Simulation summary

1. CoNi5Mg2C2 (space group I4/mmm): DFT (r2SCAN) (remark: doubtful: the cells may be in different spin or electronic states, so their differences needn't come from the stated change) DOS near EF (about ±0.4 eV) 0.549 states/eV per atom, mixing enthalpy with respect to Pm3̄m Co₃MgC and Pm3̄m Ni₃MgC -14.77 meV per atom
2. C₅CuFeN₆O (space group I4mm), (001) plane strained biaxially by +1.2%: hybrid DFT (HSE06) average volume per atom 20.3 Å3/atom